DFT results

We ran r2SCAN+rVV10 on the band of the skeletal bend at N bonded to two C and two Mo (mixed with the rock of CH3 bonded to N; symmetric Mo-N stretch of N bonded to two C and two Mo; one mode per cell) at the reacting site before the step NMe2* → NMe* + CH3* (earlier: NMe2 is adsorbed alone) on clean (110) surface of molybdenum (1.1 nm² cell) and found that its contrib. of named motion to band is 49 %.

When the band of the Si-O stretch of O bonded to two Hf and Si (mixed with the skeletal bend at Si bonded to three C and O; one mode per cell) at the reacting site after the step O-H* + SiMe3(NMe2) → O-SiMe3* + HNMe2 on hydroxylated monoclinic HfO2(001) (bridging OH density 7.6 nm⁻²) (1.1 nm² cell) is calculated with r2SCAN+rVV10 (remark: the product may have lower forms), the contrib. of named motion to band is 61 %.